1. hexagonal Ba4Al2Hf2O11 (space group No. 194): NEVPT2 energy of Cr³⁺'s ⁴T2 band 1.80 eV, energy of Cr³⁺'s ⁴T1(F) band 2.76 eV
2. orthorhombic LaScO3 (space group Pnma): NEVPT2 energy of Cr³⁺'s ⁴T2 band 2.11 eV, energy of Cr³⁺'s ⁴T1(F) band 3.13 eV
3. trigonal ScGaTeO6 (space group No. 149): NEVPT2 energy of Cr³⁺'s ⁴T2 band 1.50 eV, energy of Cr³⁺'s ⁴T1(F) band 2.38 eV
4. LiInSiO4 olivine: NEVPT2 energy of Cr³⁺'s ⁴T2 band 1.71 eV, energy of Cr³⁺'s ⁴T1(F) band 2.71 eV
5. trigonal potassium aluminium molybdate (space group No. 164): NEVPT2 energy of Cr³⁺'s ⁴T2 band 2.07 eV, energy of Cr³⁺'s ⁴T1(F) band 3.09 eV
6. trigonal ScGeSbO6 (space group No. 150): NEVPT2 energy of Cr³⁺'s ⁴T2 band 1.68 eV, energy of Cr³⁺'s ⁴T1(F) band 2.62 eV